DFT results

[DFT-HSE06] oxygen-vacancy–selenium complex near the interface of an amorphous SiO₂ film on amorphous InGaZnO₄, 0.8 Å into the amorphous InGaZnO4 from interface 1 (remark: one site in one model; includes a wider rearrangement of the stack; this method missed its lab check): E(+4/+3) − E_V, with E_V of amorphous InGaZnO₄ = 1.50 eV, E(+3/+2) − E_V, with E_V of amorphous InGaZnO₄ = 1.60 eV
[DFT-r2SCAN] In on Hf's site near the interface of amorphous HfO2 on amorphous InGaZnO4, 0.4 Å into the amorphous HfO2 from interface 1, at a site bonded to 6 O (remark: one site in one model; a metastable level in HSE06; not converged with the cell's size; the same calculation in HSE06 missed its lab check): E(0/-1) − E_V, with E_V of amorphous InGaZnO₄ = 0.56 eV
[HISS] C on O's site with added F near the interface of amorphous Al2O3 on amorphous InGaZnO4, 1.2 Å into the amorphous InGaZnO4 from interface 1 (remark: one site in one model; a metastable level in HSE06; a nearby site is lower; a lower state of another sort isn't counted; includes a wider rearrangement of the stack; the same calculation in HSE06 missed its lab check): E(+4/+3) − E_V, with E_V of amorphous InGaZnO₄ = 1.32 eV